First-principles data

Task: estimate the PET-OMAD-S+D3(BJ) (machine-learned potential) result for ordered MoS1.25Se0.75 [Pm] (ε_biax = -2.4% in the (001) plane).
Answer: energy relative to the unstrained cell 17.47 meV/atom and mean in-plane stress, positive in tension -7.008 GPa

Task: estimate the PBE+D3(BJ) result for copper(I) tetrachloroaluminate [P2/m] (uniaxial [100] strain of +1.2%).
Answer: lattice constant a 5.820 Å, lattice constant b 3.458 Å, lattice constant c 6.237 Å, density 3.076 g/cm³, mean distance to the nearest neighbour 2.348 Å and shortest distance from Cu to its first shell of neighbours 2.459 Å

Task: estimate the PET-OMAD-S (machine-learned potential) result for Ta6CN2 [P312].
Answer: formation energy -0.96 eV/atom

Q: What does r2SCAN+rVV10 give for Sr2ZrRuO6 [I4/m] (remark: doubtful: it includes the strain energy of another functional's geometry)?
A: The formation energy is -2.92 eV/atom.

Q: What does DFT (PBEsol) give for a nanosheet of SnPt2S2Te3Se (uniaxial Δa/a0 = +2.4% at fixed transverse dimensions, with a the shortest lattice vector)?
A: The electron effective mass is 1.02 m_e.

Task: estimate the DFT (PBEsol) result for ScInO3 [R-3] (ε_biax = -1% in the (0001) plane).
Answer: energy relative to the unstrained cell 2.962 meV/atom and mean in-plane stress, positive in tension -3.419 GPa

Task: estimate the DFT (PBEsol) result for ordered Mg0.5Zn0.5Se [R-3m].
Answer: formation energy -0.81 eV/atom

Task: estimate the WC result for Ga5InSb6 [P3m1].
Answer: calculated band gap 0.00 eV

Q: What does DFT (PBE) give for Fe9Pt2Pd [P4/mmm] (ε_biax = +3% in the (100) plane)?
A: The magnetic moment is 2.15 μB/atom.

Q: What does GFN1-xTB (tight binding) give for Ga7PAs6 [R3]?
A: The elastic constant C44 is 26.19 GPa, the Poisson's ratio (Hill average) is 0.283, the Vickers hardness (empirical estimate) is 4.392 GPa, the longitudinal speed of sound in a polycrystal is 4.467 km/s, the transverse speed of sound in a polycrystal is 2.455 km/s and the elastic Debye temperature is 283.2 K.

Q: What does DFT (PBE) give for ordered Ga0.5Al0.5N [P3m1] (ε_biax = -0.8% in the (10-10) plane)?
A: The calculated smallest direct gap is 2.673 eV.

Q: What does DFT-LDA give for ordered AlSb0.5As0.5 [P-4m2]?
A: The electron effective mass is 0.14 m_e.